Computed values

compound	case	theory	remark	infrared intensity (per cell, field normal to the surface) [km/mol]
α-cristobalite SiO2(101) surface with 4.9 single silanol groups per nm²	band of the Si-O stretch of O bonded to Hf and Si (mixed with the Hf-O stretch of O bonded to Hf and Si; one mode per cell) at the reacting site after the step Hf-O-H* + ZnEt2 → Hf-O-ZnEt* + C2H6 (earlier: HfCl4 binds at O-H and loses Cl as HCl, then H2O replaces the grafted group's Cl with OH, releasing HCl (three times)), 1.6 nm² surface cell	DFT (PBEsol)	not checked against measurements; another conformer than in r2SCAN+rVV10; the product may have lower forms	260